Computed values

HSE06 gives substitutional F at the O site in a-InGaZnO with In:Ga:Zn = 2:2:1 (O site originally coordinated by three In atoms at 2.04, 2.06 and 2.07 Å) (remark: a learned potential made the glass; not checked against measurements; one site in one model) an Ec − ε(+/−) of -0.68 eV.
r2SCAN gives substitutional N at the O site in a-InGaZnO with In:Ga:Zn = 3:1:1 (on a host O site, original nearest neighbours Zn (1.91 Å), Zn (1.94 Å) and In (2.10 Å)) (remark: a learned potential made the glass; not checked against measurements, and a related check on crystals missed; a single hole may be bound too weakly; one site in one model; may include the glass's own relaxation; in a larger cell the conduction band may take its electrons) an Ec − ε(0/−) of -0.19 eV and an ε(0/−) − Ev of 1.33 eV.
r2SCAN predicts that substitutional F at the O site in a-InGaZnO with In:Ga:Zn = 1:4:1 (on a host O site, original nearest neighbours Ga (1.83 Å), Ga (1.87 Å) and In (2.25 Å)) (remark: a learned potential made the glass; not checked against measurements; one site in one model) has an Ec − ε(+/−) of -0.82 eV.
HSE06 (relaxed in HSE06) gives a-Ga-Zn-O (Ga:Zn = 1:5) containing an O_i defect (site that at defect charge 0 hosts a peroxo group, with two O–Zn bonds of 2.03 and 2.04 Å from one O and two of 1.90 and 2.16 Å from the other) (remark: a learned potential made the glass; not checked against measurements, and a related check on crystals missed; one site in one model) an Ec − ε(0/−) of 1.33 eV, an Ec − ε(−/2−) of 1.45 eV, an ε(0/2−) − Ev of 1.18 eV, an ε(0/−) − Ev of 1.24 eV and an ε(−/2−) − Ev of 1.11 eV.